Relaxed structures from a DFT study of Mo on Si's site at the Si core of the basal 90° Shockley partial in SiC (P63mc)

They can include metastable forms and reference structures, such as a clean host or a free molecule. Learned potentials proposed many of the starting structures, and made any amorphous part.

The defect in the dipole's cell (C448MoSi447, charge +2), relaxed in r2SCAN:
896
Lattice="19.5304 -20.1947 -1.4829 17.7455 20.1947 1.5496 0 0 12.3107" pbc="T T T"
C 7.012 -2.979 -0.084
C 28.119 -2.625 -0.066
Si 5.336 -2.253 -0.104
Si 32.014 -2.141 -0.057
C 19.106 -17.968 -0.036
Si 20.908 -17.343 -0.036
C 20.985 -15.45 -0.012
C 15.692 -15.42 -0.014
Si 17.469 -14.796 -0.009
Si 22.779 -14.827 -0.005
C 17.5 -12.906 0.013
C 22.815 -12.921 0.022
Si 15.737 -12.272 0.014
Si 21.042 -12.287 0.02
Si 26.389 -12.319 0.045
C 10.429 -10.415 0.024
C 15.735 -10.396 0.033
C 21.051 -10.391 0.04
Si 13.962 -9.776 0.033
Si 19.27 -9.76 0.041
Si 24.616 -9.754 0.049
C 8.648 -7.951 0.005
Si 10.419 -7.355 0.038
C 31.818 -5.321 0.021
Si 6.936 -4.852 -0.033
Si 28.166 -4.638 0.019
C 33.755 -2.812 -0.014
C 26.398 -10.397 0.052
C 13.94 -7.9 0.052
C 19.248 -7.864 0.061
C 24.612 -7.832 0.065
C 29.974 -7.825 0.051
Si 15.694 -7.258 0.061
Si 21.017 -7.233 0.066
Si 26.392 -7.195 0.065
C 10.412 -5.507 0.062
C 15.642 -5.375 0.086
C 20.963 -5.34 0.088
C 26.374 -5.259 0.08
Si 12.137 -4.818 0.085
Si 17.387 -4.727 0.091
Si 22.727 -4.697 0.094
C 12.083 -2.933 0.133
C 17.274 -2.835 0.116
C 22.61 -2.801 0.124
Si 15.477 -2.218 0.125
Si 20.778 -2.187 0.119
Si 26.132 -2.071 0.129
C 20.573 -0.303 0.138
Si 18.762 0.324 0.129
Si 10.32 -2.407 0.156
C 15.253 -0.333 0.153
Si 13.425 0.279 0.199
Si 24.025 0.377 0.19
C 25.839 -0.223 0.293
C 9.897 -0.573 0.453
C 8.31 -0.558 1.101
C 29.632 -0.2 1.304
C 4.439 -2.875 1.447
Si 7.891 -2.391 1.441
Si 2.719 -2.213 1.449
C 2.933 -0.318 1.41
Si 4.764 0.293 1.363
Si 31.471 0.426 1.442
C 4.94 2.184 1.428
Si 6.781 2.767 1.437
Si 18.255 -17.327 1.507
C 23.658 -15.471 1.53
C 18.33 -15.439 1.527
Si 14.837 -14.77 1.529
Si 20.114 -14.81 1.531
C 14.857 -12.893 1.55
Si 7.767 -7.349 1.538
C 7.78 -5.494 1.521
C 31.081 -2.784 1.522
Si 34.688 -2.182 1.524
Mo 29.188 -2.085 1.496
C 34.882 -0.289 1.489
Si 36.695 0.337 1.499
C 31.594 2.287 1.501
Si 33.378 2.897 1.513
Si 28.164 3.028 1.524
C 6.821 4.676 1.494
C 28.18 4.867 1.541
Si 29.95 5.456 1.539
C 12.207 9.778 1.55
Si 10.431 10.429 1.543
C 15.801 12.31 1.529
C 21.101 12.283 1.533
Si 17.589 12.93 1.526
Si 22.873 12.888 1.534
Si 12.248 12.961 1.525
C 17.647 14.825 1.504
C 22.91 14.764 1.51
Si 14.113 15.479 1.499
Si 19.441 15.451 1.499
C 19.558 17.349 1.468
Si 17.821 17.997 1.468
C 20.151 -12.912 1.555
C 25.488 -12.946 1.577
Si 13.092 -12.267 1.551
Si 18.384 -12.281 1.556
Si 23.712 -12.298 1.567
C 13.087 -10.405 1.568
C 18.387 -10.394 1.575
C 23.724 -10.39 1.583
Si 11.312 -9.804 1.566
Si 16.612 -9.763 1.576
Si 21.939 -9.758 1.583
Si 27.29 -9.757 1.594
C 11.301 -7.945 1.577
C 16.586 -7.875 1.597
C 21.925 -7.852 1.602
C 27.294 -7.819 1.602
Si 13.052 -7.296 1.593
Si 18.348 -7.243 1.603
Si 23.699 -7.217 1.607
Si 29.079 -7.194 1.59
C 13.018 -5.424 1.62
C 18.291 -5.355 1.626
C 23.659 -5.314 1.628
C 29.092 -5.221 1.578
Si 9.542 -4.916 1.602
Si 14.749 -4.751 1.63
Si 20.046 -4.715 1.632
Si 25.429 -4.657 1.633
Si 30.946 -4.7 1.561
C 10.51 2.085 1.648
C 21.248 2.23 1.646
C 26.431 2.39 1.636
Si 12.303 2.768 1.647
Si 17.697 2.838 1.64
Si 22.981 2.882 1.645
C 12.237 4.672 1.604
C 17.614 4.727 1.611
C 22.921 4.761 1.61
Si 8.628 5.284 1.561
Si 14.02 5.33 1.603
Si 19.377 5.366 1.607
Si 24.661 5.435 1.596
C 8.636 7.219 1.555
C 13.992 7.24 1.578
C 19.34 7.258 1.583
C 24.643 7.301 1.577
C 29.954 7.32 1.559
Si 12.205 7.86 1.569
Si 17.559 7.879 1.578
Si 22.868 7.896 1.579
Si 28.18 7.925 1.563
C 17.551 9.771 1.556
C 22.857 9.766 1.562
Si 15.779 10.405 1.55
Si 21.09 10.397 1.555
Si 26.397 10.382 1.565
C 9.558 -3.087 1.667
C 14.65 -2.859 1.662
C 19.928 -2.822 1.656
C 25.33 -2.754 1.675
Si 12.865 -2.26 1.682
Si 18.117 -2.201 1.656
Si 23.454 -2.158 1.671
C 17.918 -0.316 1.67
C 23.218 -0.279 1.719
Si 16.102 0.31 1.683
Si 21.407 0.342 1.681
C 15.937 2.202 1.65
C 12.576 -0.377 1.764
Si 10.704 0.185 1.892
Si 26.613 0.556 1.864
Si 7.495 0.207 2.747
C 5.621 -0.36 2.874
Si 28.827 0.562 2.855
C 19.106 -17.968 3.043
Si 20.908 -17.343 3.042
Si 6.936 -4.852 3.045
C 7.013 -2.979 2.993
Si 5.336 -2.253 2.973
C 32.241 -0.259 2.985
Si 2.08 0.323 2.958
Si 34.058 0.359 3.026
C 7.686 2.105 2.967
C 2.243 2.214 2.981
C 34.209 2.243 3.049
C 29.018 2.395 3.039
Si 4.06 2.826 2.975
Si 5.932 5.331 3.034
C 14.979 14.842 3.044
C 20.291 14.807 3.043
Si 22.074 15.422 3.04
Si 16.788 15.464 3.039
C 16.902 17.364 3.013
C 20.985 -15.45 3.066
C 15.691 -15.423 3.063
Si 17.467 -14.797 3.069
Si 22.779 -14.827 3.073
C 17.499 -12.907 3.09
C 22.815 -12.921 3.1
Si 15.737 -12.272 3.092
Si 21.042 -12.287 3.098
Si 26.389 -12.319 3.123
C 10.428 -10.415 3.101
C 15.735 -10.396 3.111
C 21.051 -10.391 3.118
C 26.398 -10.397 3.13
Si 13.962 -9.776 3.111
Si 19.27 -9.76 3.119
Si 24.616 -9.754 3.127
C 8.648 -7.951 3.083
C 13.94 -7.9 3.129
C 19.248 -7.864 3.139
C 24.611 -7.833 3.143
C 29.974 -7.825 3.13
Si 10.419 -7.355 3.115
Si 15.694 -7.258 3.139
Si 21.017 -7.234 3.145
Si 26.391 -7.194 3.146
C 10.412 -5.507 3.139
C 31.818 -5.319 3.107
Si 28.16 -4.624 3.135
C 33.755 -2.813 3.073
C 28.11 -2.62 3.147
Si 32.013 -2.142 3.083
Si 9.546 2.691 3.139
Si 30.778 2.957 3.052
C 9.528 4.627 3.118
C 14.935 4.71 3.149
C 25.546 4.831 3.135
C 30.814 4.819 3.073
Si 11.321 5.294 3.133
Si 16.708 5.353 3.145
Si 22.028 5.384 3.145
Si 27.299 5.471 3.091
C 11.311 7.22 3.11
C 16.672 7.252 3.12
C 21.996 7.268 3.121
C 27.296 7.326 3.1
Si 9.531 7.86 3.095
Si 14.886 7.87 3.114
Si 20.219 7.884 3.118
Si 25.519 7.916 3.112
C 9.537 9.788 3.083
C 14.883 9.772 3.093
C 20.208 9.767 3.098
C 25.511 9.773 3.105
Si 13.108 10.41 3.086
Si 18.44 10.403 3.091
Si 23.738 10.387 3.098
C 13.128 12.328 3.069
C 18.459 12.299 3.069
C 23.74 12.259 3.079
Si 14.926 12.94 3.064
Si 20.237 12.918 3.067
C 15.642 -5.375 3.164
C 20.963 -5.34 3.166
C 26.372 -5.262 3.16
Si 12.138 -4.818 3.163
Si 17.387 -4.727 3.169
Si 22.726 -4.697 3.175
C 12.083 -2.933 3.211
C 17.274 -2.835 3.193
C 22.609 -2.801 3.206
Si 10.32 -2.407 3.234
Si 15.477 -2.218 3.203
Si 20.778 -2.187 3.199
Si 26.156 -2.073 3.23
C 15.253 -0.333 3.231
C 20.574 -0.304 3.216
Si 18.762 0.324 3.207
C 13.245 2.171 3.199
C 18.604 2.216 3.183
C 23.867 2.261 3.189
Si 15.017 2.818 3.184
Si 20.352 2.854 3.18
Si 25.566 2.977 3.177
C 20.275 4.738 3.15
Si 13.425 0.279 3.276
Si 24.037 0.379 3.269
C 25.856 -0.217 3.372
C 9.897 -0.573 3.53
C 8.31 -0.558 4.178
C 29.629 -0.194 4.392
Si 4.763 0.293 4.441
C 4.44 -2.875 4.524
Si 7.891 -2.391 4.519
Si 2.719 -2.213 4.527
C 2.933 -0.318 4.488
Si 31.423 0.4 4.517
C 4.94 2.184 4.506
Si 6.781 2.767 4.515
C 19.559 17.349 4.546
Si 17.821 17.996 4.547
C 18.009 19.892 4.52
Si 18.252 -17.329 4.584
C 23.658 -15.471 4.608
C 18.33 -15.44 4.604
Si 14.836 -14.771 4.606
Si 20.114 -14.811 4.609
C 14.857 -12.893 4.627
C 20.151 -12.913 4.632
Si 13.092 -12.268 4.629
Si 18.384 -12.281 4.633
Si 23.712 -12.298 4.645
C 13.087 -10.405 4.646
Si 11.312 -9.804 4.643
Si 7.767 -7.349 4.615
C 7.78 -5.494 4.598
Si 30.93 -4.668 4.643
C 31.005 -2.759 4.605
Si 34.688 -2.183 4.61
Si 29.226 -2.044 4.615
C 34.884 -0.29 4.568
Si 36.695 0.337 4.578
C 31.59 2.278 4.579
Si 33.37 2.89 4.592
Si 28.164 3.027 4.611
C 6.821 4.676 4.571
C 28.181 4.868 4.616
Si 8.628 5.284 4.639
Si 29.95 5.457 4.618
C 8.636 7.219 4.633
C 29.954 7.321 4.637
Si 12.205 7.86 4.647
Si 28.18 7.925 4.64
C 12.207 9.778 4.628
C 17.551 9.771 4.634
C 22.857 9.766 4.64
Si 10.431 10.429 4.622
Si 15.779 10.405 4.628
Si 21.09 10.397 4.633
Si 26.397 10.382 4.643
C 15.801 12.31 4.607
C 21.101 12.283 4.611
Si 17.589 12.93 4.604
Si 22.873 12.888 4.612
Si 12.248 12.962 4.607
C 17.647 14.824 4.582
C 22.91 14.764 4.588
Si 14.113 15.479 4.582
Si 19.441 15.451 4.577
C 25.488 -12.945 4.655
C 18.387 -10.394 4.653
C 23.724 -10.39 4.662
Si 16.612 -9.763 4.654
Si 21.939 -9.757 4.661
Si 27.29 -9.755 4.673
C 11.301 -7.945 4.654
C 16.586 -7.875 4.674
C 21.925 -7.852 4.68
C 27.295 -7.82 4.68
Si 13.052 -7.296 4.67
Si 18.348 -7.243 4.681
Si 23.7 -7.215 4.686
Si 29.079 -7.186 4.67
C 13.017 -5.424 4.697
C 18.291 -5.356 4.704
C 23.659 -5.313 4.706
C 29.094 -5.239 4.659
Si 9.542 -4.916 4.679
Si 14.749 -4.751 4.707
Si 20.046 -4.715 4.71
Si 25.431 -4.653 4.716
C 9.558 -3.087 4.744
C 14.649 -2.859 4.74
C 19.928 -2.822 4.734
Si 18.117 -2.201 4.734
C 17.918 -0.316 4.747
C 10.51 2.085 4.726
C 15.937 2.202 4.728
C 21.248 2.23 4.723
C 26.432 2.389 4.715
Si 12.303 2.768 4.725
Si 17.698 2.838 4.718
Si 22.982 2.881 4.723
C 12.237 4.672 4.682
C 17.614 4.726 4.689
C 22.921 4.761 4.687
Si 14.02 5.33 4.681
Si 19.377 5.366 4.685
Si 24.661 5.435 4.673
C 13.992 7.24 4.656
C 19.34 7.258 4.66
C 24.643 7.301 4.654
Si 17.559 7.879 4.656
Si 22.868 7.896 4.656
C 25.329 -2.751 4.759
Si 12.865 -2.26 4.759
Si 23.462 -2.157 4.752
C 12.576 -0.377 4.842
C 23.221 -0.279 4.794
Si 16.102 0.31 4.76
Si 21.411 0.342 4.758
Si 10.704 0.185 4.97
Si 26.62 0.549 4.967
Si 7.495 0.207 5.824
Si 28.831 0.557 5.897
C 5.621 -0.36 5.952
Si 2.08 0.322 6.035
C 7.686 2.105 6.045
C 19.106 -17.969 6.12
Si 20.907 -17.344 6.119
C 20.985 -15.451 6.144
C 15.69 -15.424 6.141
Si 17.466 -14.798 6.146
Si 6.936 -4.852 6.122
C 7.013 -2.979 6.071
C 33.742 -2.812 6.147
Si 5.336 -2.253 6.051
Si 31.983 -2.149 6.138
C 32.243 -0.262 6.059
Si 34.046 0.355 6.102
C 2.243 2.213 6.059
C 34.209 2.241 6.127
C 29.011 2.396 6.122
Si 4.06 2.826 6.053
Si 30.771 2.952 6.126
Si 5.932 5.331 6.112
C 13.128 12.328 6.147
C 18.459 12.299 6.147
Si 14.925 12.94 6.143
Si 20.237 12.918 6.145
C 14.98 14.84 6.123
C 20.291 14.807 6.121
Si 22.074 15.422 6.118
Si 16.787 15.463 6.118
C 16.903 17.363 6.092
Si 22.779 -14.827 6.151
C 17.499 -12.907 6.168
C 22.815 -12.921 6.178
Si 15.737 -12.273 6.169
Si 21.042 -12.287 6.176
Si 26.389 -12.318 6.201
C 10.428 -10.416 6.179
C 15.735 -10.396 6.189
C 21.051 -10.391 6.195
C 26.398 -10.397 6.207
Si 13.962 -9.777 6.189
Si 19.27 -9.76 6.196
Si 24.617 -9.752 6.205
C 8.648 -7.951 6.16
C 13.94 -7.9 6.207
C 19.248 -7.864 6.216
C 24.614 -7.831 6.22
C 29.974 -7.826 6.207
Si 10.42 -7.355 6.193
Si 15.693 -7.258 6.216
Si 21.017 -7.233 6.222
Si 26.395 -7.185 6.223
C 10.412 -5.507 6.217
C 15.642 -5.375 6.241
C 20.963 -5.34 6.244
C 26.381 -5.256 6.237
C 31.814 -5.317 6.181
Si 12.137 -4.818 6.24
Si 17.387 -4.727 6.247
Si 28.174 -4.584 6.197
C 28.168 -2.604 6.162
Si 9.546 2.691 6.217
C 9.528 4.627 6.196
C 14.935 4.71 6.226
C 20.276 4.738 6.228
C 25.546 4.832 6.212
C 30.813 4.818 6.15
Si 11.321 5.294 6.211
Si 16.708 5.353 6.222
Si 22.028 5.384 6.222
Si 27.299 5.471 6.169
C 11.311 7.22 6.188
C 16.672 7.252 6.198
C 21.996 7.267 6.199
C 27.296 7.326 6.177
Si 9.531 7.86 6.172
Si 14.886 7.87 6.192
Si 20.219 7.884 6.196
Si 25.519 7.915 6.19
C 9.537 9.788 6.161
C 14.883 9.772 6.17
C 20.208 9.767 6.175
C 25.511 9.773 6.183
Si 13.108 10.411 6.165
Si 18.44 10.403 6.169
Si 23.738 10.387 6.176
C 23.74 12.259 6.156
Si 22.728 -4.696 6.252
C 12.083 -2.933 6.288
C 17.273 -2.835 6.271
C 22.611 -2.801 6.284
Si 10.32 -2.407 6.312
Si 15.476 -2.218 6.281
Si 20.78 -2.187 6.276
Si 26.212 -2.073 6.293
C 15.253 -0.333 6.308
C 20.575 -0.304 6.293
Si 18.764 0.324 6.284
Si 24.038 0.373 6.35
C 13.245 2.171 6.277
C 18.604 2.216 6.261
C 23.866 2.26 6.267
Si 15.017 2.818 6.261
Si 20.352 2.853 6.257
Si 25.565 2.976 6.252
Si 13.425 0.279 6.354
C 25.837 -0.221 6.454
C 9.897 -0.573 6.608
C 8.31 -0.558 7.256
C 29.627 -0.196 7.459
Si 4.763 0.293 7.519
C 4.44 -2.875 7.602
Si 7.891 -2.391 7.597
Si 2.719 -2.213 7.605
C 2.933 -0.318 7.566
C 34.882 -0.291 7.645
Si 31.418 0.393 7.582
C 4.94 2.184 7.584
Si 6.781 2.767 7.593
C 6.821 4.676 7.649
C 19.559 17.349 7.624
Si 17.821 17.996 7.625
C 18.01 19.892 7.599
Si 18.252 -17.329 7.66
C 23.658 -15.471 7.686
C 18.329 -15.44 7.682
Si 14.836 -14.772 7.682
Si 20.114 -14.811 7.686
C 14.857 -12.893 7.705
C 20.151 -12.913 7.71
C 25.488 -12.945 7.732
Si 13.092 -12.268 7.706
Si 18.384 -12.281 7.711
Si 23.712 -12.297 7.722
C 13.087 -10.405 7.723
C 18.387 -10.394 7.731
C 23.724 -10.389 7.739
Si 11.312 -9.804 7.721
Si 16.612 -9.763 7.732
Si 21.94 -9.756 7.739
Si 27.291 -9.753 7.749
C 11.301 -7.945 7.732
Si 7.767 -7.349 7.693
Si 13.052 -7.296 7.748
Si 29.079 -7.179 7.744
C 7.78 -5.494 7.676
C 29.093 -5.237 7.731
Si 30.927 -4.665 7.717
C 31.003 -2.76 7.683
Si 34.682 -2.185 7.678
Si 29.219 -2.049 7.652
Si 36.691 0.336 7.655
C 31.589 2.276 7.654
Si 33.366 2.888 7.667
Si 28.163 3.029 7.681
C 28.179 4.87 7.696
Si 8.628 5.285 7.716
Si 29.949 5.457 7.694
C 8.636 7.219 7.71
C 13.992 7.24 7.734
C 19.34 7.258 7.738
C 24.644 7.301 7.732
C 29.954 7.321 7.714
Si 12.205 7.86 7.725
Si 17.559 7.879 7.733
Si 22.868 7.896 7.734
Si 28.18 7.925 7.718
C 12.207 9.778 7.705
C 17.551 9.771 7.712
C 22.857 9.766 7.717
Si 10.431 10.431 7.699
Si 15.779 10.405 7.706
Si 21.09 10.397 7.711
Si 26.397 10.382 7.721
C 15.802 12.309 7.685
C 21.101 12.283 7.688
Si 17.589 12.929 7.682
Si 22.873 12.888 7.69
Si 12.245 12.968 7.683
C 17.647 14.824 7.66
C 22.91 14.764 7.666
Si 14.107 15.482 7.658
Si 19.441 15.451 7.655
C 16.586 -7.875 7.752
C 21.926 -7.851 7.757
C 27.295 -7.819 7.757
Si 18.348 -7.243 7.758
Si 23.702 -7.214 7.762
C 13.017 -5.424 7.775
C 18.291 -5.355 7.781
C 23.662 -5.311 7.783
Si 9.542 -4.916 7.757
Si 14.749 -4.751 7.785
Si 20.046 -4.715 7.787
Si 25.437 -4.65 7.786
C 9.558 -3.087 7.822
C 14.649 -2.859 7.817
C 19.927 -2.822 7.811
C 25.347 -2.748 7.825
Si 12.865 -2.26 7.837
Si 18.117 -2.201 7.811
Si 23.474 -2.157 7.824
C 17.918 -0.316 7.824
Si 16.102 0.31 7.838
Si 21.41 0.341 7.836
C 10.51 2.085 7.804
C 15.937 2.202 7.805
C 21.248 2.23 7.801
C 26.43 2.39 7.792
Si 12.303 2.768 7.803
Si 17.698 2.838 7.795
Si 22.981 2.88 7.799
C 12.237 4.672 7.759
C 17.614 4.726 7.766
C 22.921 4.761 7.765
Si 14.02 5.33 7.759
Si 19.377 5.366 7.762
Si 24.661 5.435 7.75
C 12.576 -0.377 7.92
C 23.215 -0.28 7.873
Si 10.704 0.185 8.048
Si 26.615 0.549 8.031
Si 7.495 0.207 8.902
Si 28.825 0.558 8.946
C 5.621 -0.36 9.03
C 7.013 -2.979 9.149
Si 5.336 -2.253 9.129
C 32.238 -0.262 9.135
Si 2.079 0.322 9.113
C 7.686 2.105 9.122
C 2.243 2.213 9.136
Si 4.06 2.826 9.131
C 19.105 -17.968 9.197
Si 20.907 -17.344 9.197
C 20.985 -15.45 9.221
C 15.69 -15.423 9.218
Si 17.467 -14.798 9.223
Si 22.779 -14.827 9.228
C 17.499 -12.907 9.246
Si 15.737 -12.273 9.247
C 8.648 -7.951 9.238
Si 6.936 -4.852 9.2
C 33.743 -2.812 9.223
C 28.169 -2.607 9.228
Si 31.986 -2.148 9.197
Si 34.044 0.355 9.176
C 34.208 2.241 9.203
C 29.01 2.395 9.197
Si 30.77 2.951 9.197
C 30.813 4.818 9.227
Si 5.932 5.331 9.189
Si 27.299 5.47 9.246
Si 9.531 7.861 9.25
C 9.537 9.788 9.238
C 14.883 9.772 9.248
Si 13.107 10.412 9.241
Si 18.44 10.403 9.247
C 13.128 12.328 9.224
C 18.459 12.299 9.224
C 23.74 12.259 9.234
Si 14.924 12.94 9.22
Si 20.237 12.918 9.223
C 14.978 14.84 9.199
C 20.291 14.807 9.199
Si 22.074 15.422 9.195
Si 16.786 15.464 9.194
C 16.901 17.363 9.168
C 22.815 -12.921 9.255
Si 21.042 -12.287 9.253
Si 26.389 -12.318 9.278
C 10.429 -10.415 9.257
C 15.735 -10.396 9.266
C 21.051 -10.391 9.273
C 26.398 -10.397 9.284
Si 13.962 -9.777 9.266
Si 19.27 -9.76 9.274
Si 24.617 -9.752 9.282
C 13.94 -7.9 9.285
C 19.248 -7.864 9.294
C 24.614 -7.831 9.298
C 29.974 -7.826 9.283
Si 10.419 -7.355 9.271
Si 15.693 -7.258 9.294
Si 21.017 -7.233 9.299
Si 26.395 -7.185 9.298
C 10.412 -5.507 9.295
C 15.642 -5.375 9.319
C 20.964 -5.34 9.321
C 26.381 -5.256 9.314
C 31.815 -5.318 9.258
Si 12.137 -4.818 9.318
Si 17.387 -4.727 9.324
Si 22.728 -4.697 9.327
Si 28.175 -4.586 9.263
C 17.273 -2.835 9.349
C 18.604 2.216 9.338
C 23.866 2.26 9.345
Si 9.546 2.691 9.294
Si 15.018 2.818 9.339
Si 20.352 2.854 9.334
Si 25.564 2.976 9.326
C 9.528 4.627 9.274
C 14.935 4.71 9.304
C 20.275 4.738 9.306
C 25.546 4.832 9.291
Si 11.321 5.294 9.288
Si 16.708 5.353 9.3
Si 22.028 5.384 9.299
C 11.311 7.22 9.265
C 16.672 7.252 9.275
C 21.996 7.268 9.276
C 27.296 7.326 9.256
Si 14.885 7.87 9.269
Si 20.219 7.884 9.273
Si 25.519 7.915 9.268
C 20.208 9.767 9.253
C 25.511 9.773 9.261
Si 23.738 10.387 9.253
C 12.083 -2.933 9.366
C 22.611 -2.801 9.355
Si 10.32 -2.407 9.389
Si 15.477 -2.218 9.358
Si 20.779 -2.187 9.351
Si 26.212 -2.075 9.362
C 15.253 -0.333 9.386
C 20.572 -0.304 9.37
Si 13.425 0.279 9.432
Si 18.762 0.324 9.362
Si 24.034 0.374 9.423
C 13.245 2.171 9.355
C 25.837 -0.221 9.528
C 9.897 -0.573 9.685
C 8.31 -0.558 10.334
C 29.619 -0.191 10.529
C 2.933 -0.318 10.643
Si 4.763 0.293 10.596
Si 18.255 -17.327 10.738
C 4.439 -2.876 10.68
Si 7.891 -2.391 10.674
Si 2.719 -2.213 10.682
Si 34.688 -2.184 10.748
Si 29.244 -2.041 10.679
C 34.878 -0.29 10.723
Si 36.692 0.337 10.733
Si 31.416 0.402 10.651
C 4.94 2.184 10.661
C 31.589 2.278 10.73
Si 6.781 2.767 10.67
Si 33.368 2.89 10.742
C 6.821 4.676 10.727
C 17.647 14.824 10.737
C 22.91 14.764 10.743
Si 14.107 15.481 10.733
Si 19.441 15.451 10.732
C 19.559 17.349 10.701
Si 17.82 17.996 10.7
C 18.008 19.892 10.676
C 23.658 -15.471 10.763
C 18.33 -15.44 10.759
Si 14.837 -14.771 10.76
Si 20.114 -14.81 10.764
C 14.857 -12.893 10.782
C 20.151 -12.912 10.788
C 25.488 -12.945 10.81
Si 13.092 -12.268 10.784
Si 18.384 -12.281 10.788
Si 23.712 -12.297 10.8
C 13.087 -10.405 10.801
C 18.387 -10.394 10.808
C 23.724 -10.39 10.816
Si 11.312 -9.804 10.799
Si 16.612 -9.763 10.809
Si 21.94 -9.757 10.816
Si 27.29 -9.755 10.826
C 11.301 -7.945 10.81
C 16.586 -7.875 10.829
C 21.925 -7.852 10.835
C 27.295 -7.82 10.834
Si 7.767 -7.349 10.771
Si 13.052 -7.296 10.826
Si 18.348 -7.243 10.836
Si 23.7 -7.215 10.839
Si 29.08 -7.188 10.818
C 7.78 -5.494 10.754
C 29.095 -5.24 10.804
Si 9.542 -4.916 10.835
Si 30.932 -4.67 10.79
C 31.011 -2.76 10.757
Si 28.164 3.027 10.752
C 12.237 4.672 10.837
C 17.614 4.726 10.844
C 22.921 4.761 10.843
C 28.181 4.867 10.776
Si 8.628 5.285 10.794
Si 14.02 5.33 10.836
Si 19.377 5.366 10.84
Si 24.661 5.435 10.828
Si 29.95 5.456 10.771
C 8.636 7.219 10.788
C 13.992 7.239 10.811
C 19.34 7.258 10.816
C 24.643 7.301 10.81
C 29.954 7.32 10.792
Si 12.205 7.86 10.802
Si 17.559 7.879 10.811
Si 22.868 7.896 10.812
Si 28.18 7.925 10.796
C 12.207 9.778 10.783
C 17.551 9.771 10.789
C 22.857 9.766 10.795
Si 10.431 10.431 10.775
Si 15.779 10.405 10.783
Si 21.09 10.397 10.788
Si 26.397 10.382 10.798
C 15.802 12.309 10.762
C 21.101 12.283 10.766
Si 17.589 12.93 10.759
Si 22.873 12.888 10.767
Si 12.245 12.968 10.759
C 13.017 -5.424 10.853
C 18.291 -5.355 10.859
C 23.659 -5.313 10.86
Si 14.749 -4.751 10.863
Si 20.046 -4.715 10.864
Si 25.431 -4.655 10.857
C 9.558 -3.087 10.9
C 14.65 -2.859 10.895
C 19.928 -2.821 10.888
C 25.331 -2.752 10.893
Si 12.865 -2.26 10.915
Si 18.117 -2.201 10.889
Si 23.458 -2.156 10.897
C 17.918 -0.316 10.903
C 23.213 -0.279 10.95
Si 16.102 0.31 10.916
Si 21.406 0.342 10.913
C 10.51 2.085 10.881
C 15.937 2.202 10.883
C 21.247 2.23 10.879
C 26.43 2.388 10.87
Si 12.303 2.768 10.88
Si 17.698 2.838 10.873
Si 22.98 2.881 10.876
C 12.576 -0.377 10.997
Si 10.704 0.185 11.125
Si 26.594 0.549 11.098
Si 7.495 0.207 11.979
Si 28.807 0.572 12.001
C 5.621 -0.36 12.107
C 32.225 -0.259 12.214
Si 2.08 0.323 12.19
C 7.686 2.105 12.2
C 2.243 2.214 12.214
Si 4.06 2.826 12.208
C 16.903 17.363 12.245
Si 34.052 0.361 12.257
C 34.208 2.243 12.281
C 29.016 2.391 12.278
Si 30.775 2.954 12.274
C 30.814 4.817 12.306
Si 5.932 5.331 12.267
Si 27.299 5.471 12.324
C 11.311 7.22 12.343
C 27.295 7.326 12.333
Si 9.531 7.86 12.327
Si 14.886 7.87 12.347
Si 25.519 7.916 12.345
C 9.537 9.788 12.316
C 14.883 9.772 12.325
C 20.208 9.767 12.331
C 25.511 9.773 12.339
Si 13.108 10.411 12.318
Si 18.44 10.403 12.324
Si 23.738 10.387 12.331
C 13.129 12.327 12.3
C 18.459 12.299 12.302
C 23.74 12.259 12.312
Si 14.925 12.94 12.297
Si 20.237 12.918 12.3
C 14.979 14.84 12.276
C 20.291 14.807 12.276
Si 22.074 15.422 12.273
Si 16.787 15.463 12.271
C 13.245 2.171 12.432
C 18.604 2.216 12.416
C 23.865 2.261 12.422
Si 9.546 2.691 12.372
Si 15.017 2.818 12.417
Si 20.352 2.854 12.412
Si 25.564 2.978 12.406
C 9.528 4.627 12.351
C 14.935 4.71 12.382
C 20.275 4.738 12.384
C 25.546 4.832 12.368
Si 11.321 5.294 12.366
Si 16.708 5.353 12.378
Si 22.027 5.384 12.377
C 16.672 7.252 12.353
C 21.996 7.268 12.354
Si 20.219 7.884 12.351
C 18.009 19.892 13.753
